Simulation summary

Task: estimate the r²SCAN result for Pd6AuBi2 (space group C2/m).
Answer: states at the Fermi level per eV per atom of its element (Pd 4d) 0.29, states at the Fermi level per eV per atom of its element (Au 5d) 0.084, states at the Fermi level per eV per atom of its element (Bi 6s) 0.062 and states at the Fermi level per eV per atom of its element (Bi 6p) 0.38

Task: estimate the r²SCAN result for Ta4In (space group C2/m).
Answer: energy of formation 0.04 eV/atom

Q: What does r²SCAN give for TiNiH3 (space group Cmcm, No. 63)?
A: The permittivity at 633 nm (ε1) is 1.2 and the permittivity at 633 nm (ε2) is 18.

Q: What does r²SCAN give for AgAuZnAl (space group F-43m, No. 216)?
A: The states at the Fermi level per eV per atom of its element (Ag 4d) is 0.032, the states at the Fermi level per eV per atom of its element (Au 5d) is 0.047, the states at the Fermi level per eV per atom of its element (Zn 3d) is 0.005 and the states at the Fermi level per eV per atom of its element (Al 3p) is 0.28.